Relaxed structures from a DFT study of an O vacancy near the interface of ZrO2/SiO2 on Si(001)

They can include metastable forms and reference structures, such as a clean host or a free molecule. Learned potentials proposed many of the starting structures, and made any amorphous part.

A periodic cell (H8O259Si244Zr66, charge +1, net moment 1 μB), relaxed in HSE06:
577
Lattice="10.8885 10.8885 0 -10.8885 10.8885 0 1.0815 -0.3679 38.1182" pbc="T T T"
O -2.564 8.095 0.213
O -8.03 13.602 0.157
O 2.868 13.603 0.16
O -2.562 18.985 0.224
Si -1.426 9.253 0.286
Si -6.852 14.723 0.3
Si 4.046 14.724 0.302
Si -1.424 20.142 0.294
Si 1.6 1.717 0.433
Si 2.005 7.038 0.399
Si 1.61 12.606 0.437
Si 2.01 17.932 0.398
Si -3.686 6.962 0.509
Si -6.782 9.378 0.452
Si 4.106 9.371 0.451
Si -3.68 17.847 0.523
Si -1.708 3.561 0.648
Si -3.378 12.671 0.596
Si 7.509 12.676 0.624
Si -1.706 14.449 0.642
Si 0.245 8.137 1.57
Si -8.059 10.932 1.645
Si 2.834 10.929 1.645
Si 0.248 19.024 1.574
Si 3.031 5.444 1.735
Si -2.406 10.891 1.737
Si 8.485 10.889 1.748
Si -5.214 13.655 1.679
Si 5.673 13.661 1.695
Si 3.033 16.335 1.733
Si -2.58 5.378 1.821
Si -5.25 8.181 1.767
Si 5.638 8.178 1.771
Si -2.574 16.261 1.827
Si 0.109 2.748 1.875
Si 0.11 13.636 1.872
Si -1.102 6.785 3.018
Si -9.359 9.525 3.024
Si 1.529 9.524 3.022
Si -6.616 12.257 3.001
Si 4.272 12.255 3.007
Si -1.099 17.671 3.023
Si 1.563 4.146 3.089
Si -6.544 6.788 3.146
Si 4.343 6.786 3.147
Si -3.854 9.559 3.07
Si 7.034 9.557 3.075
Si 1.565 15.035 3.087
Si -1.099 1.281 3.216
Si -3.962 4.103 3.186
Si -1.101 12.169 3.21
Si -3.964 14.984 3.18
Si -7.974 8.18 4.407
Si -2.482 8.155 4.395
Si 2.913 8.179 4.406
Si -5.257 10.906 4.406
Si 5.632 10.905 4.41
Si -7.958 13.618 4.402
Si 2.929 13.618 4.403
Si -2.481 19.041 4.397
Si -2.536 2.7 4.459
Si 0.214 5.478 4.46
Si -10.629 10.826 4.522
Si 0.257 10.826 4.518
Si -2.537 13.585 4.456
Si 0.218 16.365 4.462
Si -5.245 5.46 4.562
Si -5.245 16.343 4.559
Si -1.154 4.083 5.795
Si 4.252 4.072 5.828
Si -3.831 6.828 5.829
Si 1.568 6.836 5.801
Si -6.602 9.534 5.783
Si -1.151 9.488 5.819
Si 4.285 9.533 5.784
Si -3.905 12.242 5.801
Si 6.984 12.244 5.803
Si -9.281 12.251 5.812
Si 1.605 12.251 5.811
Si -1.155 14.969 5.794
Si 4.253 14.961 5.828
Si -3.831 17.712 5.827
Si 1.57 17.724 5.802
Si -1.151 20.376 5.82
Si -2.525 10.878 7.137
Si 8.364 10.878 7.138
Si 0.214 2.721 7.156
Si -2.495 5.441 7.188
Si 2.91 5.464 7.159
Si 0.207 8.15 7.189
Si -5.226 8.184 7.162
Si 5.661 8.182 7.161
Si -7.935 10.897 7.184
Si 2.952 10.897 7.184
Si -5.25 13.608 7.163
Si 0.213 13.608 7.156
Si 5.639 13.609 7.164
Si -2.495 16.327 7.187
Si 2.911 16.353 7.16
Si 0.208 19.038 7.189
Si -1.172 1.356 8.499
Si -3.889 4.075 8.522
Si 1.56 4.108 8.515
Si -6.593 6.803 8.515
Si 4.294 6.803 8.514
Si -9.317 9.522 8.523
Si -3.861 9.54 8.527
Si 1.571 9.522 8.523
Si 7.027 9.54 8.525
Si -1.173 12.243 8.499
Si -6.574 12.26 8.549
Si 4.314 12.259 8.548
Si -3.888 14.962 8.522
Si 1.56 14.996 8.514
Si -1.144 6.8 8.562
Si -1.144 17.687 8.56
Si 2.952 2.778 9.863
Si -5.24 5.44 9.887
Si 0.21 5.436 9.912
Si 5.648 5.439 9.885
Si -7.936 8.175 9.885
Si -2.522 8.171 9.904
Si 2.952 8.174 9.884
Si 8.366 8.171 9.903
Si -5.194 10.906 9.897
Si 0.168 10.862 9.853
Si 5.694 10.905 9.896
Si 11.057 10.863 9.853
Si -2.54 13.59 9.881
Si 8.349 13.59 9.881
Si 2.952 13.666 9.863
Si 0.211 16.324 9.911
Si 1.56 1.374 11.099
Si 1.56 12.262 11.099
Si -1.204 4.08 11.224
Si -3.901 6.811 11.246
Si 1.585 6.815 11.245
Si 6.987 6.811 11.244
Si -6.533 9.529 11.226
Si 4.355 9.527 11.225
Si -1.202 14.968 11.222
Si 1.586 17.704 11.244
Si 4.315 4.1 11.297
Si -1.183 9.533 11.291
Si 9.705 9.534 11.289
Si -3.862 12.242 11.315
Si 7.026 12.242 11.314
Si 4.315 14.989 11.297
Si -7.921 10.97 12.428
Si 2.967 10.969 12.427
Si 0.172 2.649 12.462
Si 0.173 13.538 12.461
Si -2.552 5.46 12.603
Si 2.965 5.512 12.635
Si 0.219 8.169 12.605
Si -2.55 16.349 12.599
Si 2.965 16.401 12.634
Si 0.219 19.058 12.604
Si -5.206 8.175 12.662
Si 5.682 8.173 12.662
Si -2.557 10.845 12.726
Si 8.331 10.845 12.725
Si -5.212 13.615 12.685
Si 5.676 13.615 12.685
Si 1.529 4.04 13.736
Si 1.53 14.928 13.736
Si -9.222 9.602 13.77
Si 1.667 9.601 13.77
Si -1.16 6.815 13.961
Si -6.613 12.202 13.956
Si -1.105 12.209 13.957
Si 4.276 12.2 13.955
Si 9.782 12.209 13.958
Si -3.876 15.009 14.05
Si -1.16 17.703 13.956
Si -6.636 6.919 14.08
Si 4.253 6.915 14.082
Si 7.01 15.008 14.055
Si -3.883 9.475 14.181
Si 7.004 9.474 14.178
Si 2.619 2.519 15.098
Si 0.041 5.176 15.093
Si 2.62 13.405 15.098
Si 0.042 16.066 15.091
Si 0.562 0.185 15.188
Si -2.167 2.966 15.222
Si -7.61 8.777 15.244
Si 3.278 8.774 15.244
Si 0.562 11.073 15.188
Si -2.166 13.857 15.218
Si -5.033 5.767 15.348
Si 5.859 5.763 15.348
Si -5.791 10.401 15.255
Si 5.096 10.399 15.255
Si -2.646 7.844 15.504
Si 8.242 7.843 15.498
O 1.562 1.394 15.634
O 1.563 12.281 15.634
O -1.052 4.082 15.7
O -1.051 14.972 15.698
O -3.824 6.762 15.803
O 7.064 6.763 15.802
H 0.821 5.797 16.185
H 0.823 16.689 16.182
O 3.038 3.33 16.445
O 3.043 14.214 16.444
O 0.32 10.252 16.591
O -2.724 13.103 16.558
O 8.169 13.096 16.563
O 0.32 21.142 16.592
O 2.496 8.658 16.716
H -5.513 10.827 16.657
H 5.375 10.826 16.656
O 2.5 19.552 16.718
O 5.144 5.388 16.765
O 5.13 16.294 16.764
O -1.983 8.099 16.998
O -1.979 18.988 16.991
Si 1.293 9.371 17.56
Si 1.293 20.261 17.561
Si 2.585 3.398 17.991
Si 2.584 14.285 17.99
O -4.413 14.43 17.995
O 6.479 14.45 17.97
O -0.847 16.827 18.047
O 1.071 4.01 18.134
O -0.845 5.941 18.055
Si -3.017 13.618 18.059
Si 7.868 13.627 18.058
O 1.071 14.896 18.127
Si 5.318 4.65 18.178
Si -1.096 7.53 18.241
Si 5.314 15.547 18.171
Si -1.095 18.417 18.233
O 0.34 8.269 18.262
O 0.343 19.154 18.257
O -1.661 3.503 18.538
O -1.66 14.388 18.539
O -8.239 12.808 18.615
O 2.648 12.809 18.619
O 3.826 4.215 18.671
Si -0.385 4.519 18.69
O -8.92 10.273 18.727
O 1.973 10.272 18.722
O 3.825 15.103 18.669
Si -0.384 15.406 18.686
O -3.378 12.396 19.03
O 7.487 12.424 19.045
O -4.964 5.584 19.358
O 5.928 5.583 19.358
Si -8.834 11.658 19.556
Si 2.055 11.655 19.556
O -1.855 7.773 19.688
O -1.856 18.662 19.678
O 0.554 1.26 19.956
O 0.553 12.138 19.956
O -4.239 10.114 20.055
O 6.642 10.131 20.058
O -0.183 4.744 20.274
Si -3.351 11.46 20.327
Si 7.535 11.473 20.331
O -0.176 15.637 20.267
O 9.117 11.147 20.542
O -1.77 11.139 20.564
Si -4.528 5.208 20.87
O -7.96 11.495 20.906
O 2.932 11.486 20.903
Si -4.521 16.105 20.872
Si -0.499 1.033 21.131
Si -0.494 11.92 21.139
O -3.082 4.564 21.16
O -3.073 15.467 21.165
Si -1.697 8.005 21.288
Si -1.687 18.9 21.275
Zr -4.917 8.82 21.36
Zr 5.979 8.834 21.366
O -5.606 15.067 21.52
O 5.27 15.06 21.51
O -4.55 6.666 21.594
O 6.343 6.681 21.585
O -0.533 8.959 21.701
O -3.831 12.133 21.711
O 7.077 12.136 21.728
O -0.525 19.862 21.674
O 3.259 5.788 21.767
O 3.242 16.673 21.753
Zr -1.185 4.478 21.878
Zr -1.172 15.37 21.877
O -0.869 2.416 21.961
O -6.759 8.256 21.984
O 4.143 8.265 22
O -0.853 13.308 21.963
O -1.58 6.597 22.144
O -3.051 8.576 22.085
O 7.85 8.585 22.078
O -1.562 17.498 22.138
O 2.848 3.182 22.238
O 2.84 14.059 22.226
Si 3.896 4.394 22.281
O 1.552 7.708 22.26
Si 3.878 15.275 22.261
O 1.537 18.593 22.258
O 0.169 0.301 22.42
O 0.178 11.185 22.423
Si 3.02 7.208 22.482
Si 3.006 18.092 22.47
O -5.498 10.288 22.661
O 5.402 10.301 22.675
Zr -7.764 11.947 22.814
Zr 3.13 11.937 22.811
O 0.374 4.813 23.237
Zr 0.693 9.245 23.221
O 0.386 15.703 23.238
Zr 0.686 20.138 23.209
Zr -3.327 6.639 23.412
O -8.305 9.987 23.37
O 2.593 9.986 23.378
Zr -3.314 17.541 23.4
Zr -4.311 11.767 23.603
Zr 6.584 11.79 23.617
O -6.02 12.831 23.671
O 4.867 12.836 23.686
O 1.595 1.848 23.815
O 1.608 12.723 23.82
O 3.856 4.61 23.936
O 3.845 15.498 23.916
O -4.423 15.931 23.949
Zr -0.463 1.575 24.035
O -4.429 5.013 23.969
Zr -0.453 12.451 24.047
O -2.038 15.785 24.029
O -2.052 4.898 24.053
O 3.343 7.219 24.149
O -5.025 7.623 24.14
O -2.474 12.904 24.1
O 8.408 12.947 24.127
O 3.327 18.108 24.142
Zr 1.848 3.856 24.241
O 5.886 7.638 24.157
Zr -6.457 9.226 24.227
Zr 4.444 9.223 24.232
Zr 1.846 14.733 24.246
Zr -0.477 6.05 24.824
O 0.57 7.85 24.784
Zr -0.474 16.937 24.826
O 0.566 18.752 24.782
O -2.175 7.483 24.864
O -0.24 10.647 24.855
O 10.632 10.661 24.855
O -2.175 18.353 24.876
O -4.668 10.181 24.99
O 6.244 10.201 25.004
Zr 5.031 5.953 25.109
Zr -3.376 14.53 25.142
Zr 4.997 16.833 25.076
O -7.192 11.223 25.209
O 3.719 11.208 25.217
Zr 7.516 14.549 25.209
O 0.104 3.09 25.355
O 0.125 13.969 25.364
O 1.357 5.492 25.561
O -4.317 12.595 25.619
O 6.58 12.621 25.645
O 1.373 16.393 25.556
Zr -6.356 13.099 25.814
Zr 4.533 13.079 25.823
O 2.707 3.041 25.983
O 2.724 13.926 25.984
Zr 2.138 7.319 26.135
O -7.191 8.781 26.138
O 3.711 8.762 26.138
O -5.295 14.92 26.062
O 5.568 14.933 26.087
Zr 2.129 18.228 26.122
O -4.197 6.31 26.413
O 6.69 6.303 26.468
O 3.743 6.025 26.638
O -2.279 9.803 26.626
O 8.609 9.792 26.637
O 3.751 16.935 26.644
O -1.155 6.008 26.696
O -1.106 16.923 26.71
Zr -2.586 7.634 26.864
Zr 8.297 7.604 26.885
Zr 10.527 10.436 26.912
Zr -0.356 10.45 26.917
Zr -4.08 10.688 26.863
Zr 6.822 10.688 26.874
O 1.471 0.809 27.032
O 1.283 9.138 27.007
Zr -7.855 10.486 27.043
Zr 3.037 10.456 27.04
O 1.492 11.686 27.018
O -2.886 14.665 27.041
O 1.28 20.042 27.015
O -0.957 1.491 27.181
Zr 0.947 2.755 27.235
O -2.964 3.742 27.188
O -0.933 12.375 27.182
Zr 0.967 13.633 27.263
O -6.167 11.8 27.462
O 4.736 11.764 27.476
O -4.382 8.858 27.688
O 6.493 8.878 27.717
Zr -4.441 5.019 27.971
Zr -4.382 15.818 28.023
O -0.922 7.951 28.119
O -0.915 18.862 28.14
O 1.882 6.863 28.184
O 1.864 17.782 28.186
O -0.492 3.958 28.319
O -3.617 12.061 28.301
O 7.289 12.076 28.346
O -0.458 14.843 28.326
O 2.359 14.637 28.435
O 2.258 3.738 28.455
Zr -1.984 13.409 28.543
Zr -1.937 2.489 28.567
Zr 3.356 5.461 28.641
O -5.97 14.579 28.601
O -2.897 6.187 28.685
O 5.145 14.512 28.744
Zr 3.308 16.432 28.656
O -2.855 17.09 28.678
Zr -0.953 5.897 28.87
Zr -0.923 16.786 28.878
O -5.73 6.45 28.983
O 5.195 6.399 28.988
O 2.814 9.638 29.003
O -8.105 9.701 29.037
O -0.251 10.339 29.023
O 10.606 10.369 29.026
Zr 0.841 8.517 29.118
Zr 0.812 19.44 29.139
Zr -5.284 12.791 29.349
Zr 5.579 12.631 29.391
Zr -5.098 8.374 29.544
O 0.902 12.796 29.529
O 0.798 1.917 29.581
Zr 5.768 8.329 29.551
O -3.578 14.367 29.563
O -5.476 10.515 29.798
O 5.381 10.475 29.843
O -7.175 12.414 30.022
O 3.691 12.353 30.042
O 0.137 6.971 30.248
O 0.16 17.865 30.257
Zr 2.314 2.962 30.372
O -1.631 12.75 30.424
Zr 2.361 13.865 30.358
O 2.836 5.096 30.515
O -3.491 8.244 30.54
O 9.137 12.769 30.484
O 2.829 16.017 30.516
O 7.37 8.232 30.565
Zr 3.543 10.314 30.7
Zr -7.269 10.382 30.684
Zr 0.004 11.389 30.746
Zr 10.879 11.359 30.788
O -1.352 4.611 30.93
O -1.309 15.512 30.935
O 0.993 9.367 31.029
O -6.435 8.516 31.075
O 4.423 8.472 31.082
O 0.886 20.272 31.058
O -5.035 13.383 31.411
O 5.924 13.371 31.405
Zr -2.956 14.141 31.574
Zr 7.968 14.074 31.727
O 1.939 0.873 31.772
O 1.948 11.747 31.789
O 1.058 3.686 31.883
O 1.098 14.558 31.873
Si -0.309 4.508 32.148
Si -3.166 8.424 32.112
Si 7.71 8.398 32.133
O 3.523 3.399 32.215
O -3.822 4.924 32.236
O 3.591 14.313 32.17
Si -0.275 15.372 32.158
Zr 0.289 7.903 32.327
O -3.807 15.82 32.271
Zr 0.277 18.764 32.34
O 2.426 7.213 32.449
O -1.699 7.882 32.362
O -1.009 10.957 32.431
O 2.435 18.108 32.434
O -1.712 18.735 32.373
O 7.471 9.937 32.546
O -3.432 9.961 32.508
O 9.871 10.994 32.488
Zr 2.525 5.185 32.654
Si -6.056 13.488 32.679
Si 4.871 13.492 32.669
Zr 2.557 16.079 32.655
O 0.336 5.84 32.772
O -3.045 12.601 32.794
O 0.373 16.709 32.775
O -4.353 7.586 32.925
O -7.705 9.848 32.867
O 3.213 9.849 32.896
O 7.807 12.56 32.937
O 6.521 7.578 32.955
O -6.643 12.007 33.03
O 4.262 12.027 33.034
Si -2.469 11.135 33.105
O 4.752 16.848 33.146
O 4.747 5.943 33.167
Zr -6.809 7.979 33.161
Zr 4.08 7.959 33.178
Si 8.419 11.092 33.185
Si -8.154 11.374 33.161
Si 2.756 11.38 33.171
O -1.121 3.6 33.275
Si -4.49 5.942 33.268
Si 6.393 5.931 33.303
O -1.076 14.485 33.285
O -5.457 14.181 34.026
O 5.457 14.184 34.024
O 0.297 8.716 34.127
O 0.281 19.605 34.129
O 1.92 0.789 34.483
O 1.941 11.683 34.493
O 2.421 5.219 34.605
O 2.446 16.115 34.604
O -3.676 5.825 34.674
O -2.603 10.966 34.725
O -3.684 16.713 34.708
O 8.294 10.906 34.801
Si -0.887 3.428 34.946
Si -0.874 14.326 34.943
O 3.415 7.614 35.016
O 3.423 18.517 35.003
O 0.639 2.882 35.275
O 0.649 13.773 35.293
O -1.627 7.452 35.426
O -2.069 13.389 35.448
O -1.628 18.341 35.444
O 3.498 2.514 35.512
O -1.254 4.896 35.492
O 3.509 13.416 35.511
O 8.825 13.362 35.455
O -1.24 15.793 35.498
Si 1.968 1.939 35.638
Si 2.435 6.458 35.645
Si -0.141 8.136 35.564
Si 1.98 12.835 35.644
Si -5.765 13.664 35.56
Si 5.135 13.664 35.559
Si 2.449 17.358 35.64
Si -0.142 19.024 35.571
Si -2.4 6.051 35.669
O 6.224 12.442 35.691
O -4.665 12.453 35.69
Si -2.395 16.935 35.686
Si -3.053 12.131 35.753
Si 7.832 12.112 35.78
O 0.932 6.986 35.917
O 0.943 17.879 35.909
O -0.089 9.21 36.805
O -5.447 14.662 36.81
O 5.459 14.657 36.811
O -0.084 20.096 36.814
O 1.883 1.241 37.093
O 2.86 5.892 37.102
O 1.899 12.129 37.096
O 2.872 16.791 37.097
O -3.03 5.997 37.16
O -3.021 16.875 37.179
O -2.725 11.676 37.253
O 8.145 11.684 37.288
H -0.163 3.603 37.425
H -5.055 9.584 37.359
H 5.832 9.575 37.356
H -0.155 14.504 37.426
O -6.785 7.882 38.089
O 4.103 7.874 38.089
